{"formula": "Na₅H₄Cl", "sg": "#71", "xc": "SevenNet-0 (machine-learned potential)", "VRH shear modulus G [GPa]": 10.64, "Hill-averaged Young's modulus [GPa]": 27.56, "Hill-averaged Poisson ratio": 0.294, "longitudinal sound speed in the polycrystalline material [km s⁻¹]": 4.859, "polycrystalline transverse sound velocity [km s⁻¹]": 2.623, "Debye temperature from elastic wave velocities [K]": 341.9}